{"compound": "NaTlAl2Te4", "space_group": "I422, tetragonal", "method": "HSE06", "calculated Eg [eV]": 2.45}
{"compound": "KTl2AlF6", "space_group": "Fm-3m, cubic", "method": "HSE06", "calculated Eg [eV]": 5.86}